Q: What does DFT-HSE06 give for La₄SbP₂Te (space group P2/m, No. 10)?
A: The formation energy is -1.8 eV/atom.

Q: What does DFT-r2SCAN give for FeSnPb₂O₆ (space group R3, No. 146)?
A: The magnetic moment is 0.4 μB/atom.

Q: What does DFT-HSE06 give for sulvanite Cu3VS4 (space group P-43m)?
A: The theoretical smallest direct gap is 2.404 eV.

Q: What does DFT (LDA) give for CuAl₃ (space group P6₃/mmc, No. 194)?
A: The volume is 15 Å³/atom.

Q: What does DFT-r2SCAN give for BaLuCuFeO₅ (space group P4mm, No. 99) (+1.5% strain along the [110] axis, no transverse cell relaxation) (remark: not the ground state)?
A: The density of states within about 0.2 eV of the Fermi level is 0.113 states/eV per atom, the spin polarisation near the Fermi level is 33.40 %, the largest spin moment on one atom is 3.993 μB, the energy relative to the unstrained cell is 2.592 meV/atom and the uniaxial stress, positive in tension is 4.972 GPa.

Q: What does WC give for BaSbAs₂ (space group C2/m, No. 12) (under 4 GPa)?
A: The density of states within about 0.2 eV of the Fermi level is 0.124 states/eV per atom.

Q: What does DFT-r2SCAN give for La₃AsS₃ (space group P2₁/m, No. 11)?
A: The theoretical band gap is 0.6 eV.

Task: estimate the DFT-r2SCAN result for FeSnSi₂ (space group Cmcm, No. 63) (at the lattice parameters of FeAlSi₂).
Answer: density of states within about 0.2 eV of the Fermi level 0.375 states/eV per atom

Task: estimate the DFT (LDA) result for Rh₃AgCu₂Al₂ (space group Pmmm, No. 47).
Answer: density of states within about 0.2 eV of the Fermi level 0.379 states/eV per atom

Q: What does DFT-HSE06 give for Pb₃STe₂ (space group Immm, No. 71) (-1.5% (010) biaxial strain) (remark: doubtful)?
A: The electron effective mass is 0.16 m_e.

Q: What does DFT-PBEsol give for CsNa2Au3Sb2 (space group R-3m) (remark: without LO-TO splitting)?
A: The highest zone-center phonon is 195 cm-1.

Q: What does optB86b-vdW give for WB2 (space group R-3m)?
A: The density of states within about 0.2 eV of the Fermi level is 0.138 states/eV per atom.